Calculated properties

Sr3CaRh8 in Cm, neutral vacancy on the Sr sublattice (next to 3 Ca, 12 Rh and 1 Sr), supercell size: 36 atoms
functional: DFT-HSE06
remark: doubtful: the average over energy may be far from the value at the Fermi level itself, and can even change the other way
electronic density of states near the Fermi level (within about 0.4 eV): 0.564 states/eV per atom

Ni3Sn-type Ti3In, Ta substitutional on In, substitution level 1/6
functional: DFT (LDA)
electronic density of states near the Fermi level (within about 0.4 eV): 1.304 states/eV per atom